compound & space group & case & theory & N(E) within ~0.4 eV of EF [states/eV per atom] \\
\hline
Mo-Ir compound Mo3Ir & Pm-3n, cubic & Ga-for-Ir substitution (GaIr), on 1 of 8 sublattice sites & DFT (r2SCAN) & 0.962 \\